DFT-r2SCAN gives CuYGe [P6_3mc] (remark: doubtful) a C33 of 115.7 GPa, a C44 of 59.73 GPa, an isotropic Poisson ratio (VRH) of 0.238, a longitudinal sound velocity vl (polycrystalline) of 5.225 km/s, a speed of sound (shear waves, polycrystal) of 3.064 km/s and a Debye temperature (elastic) of 378.2 K.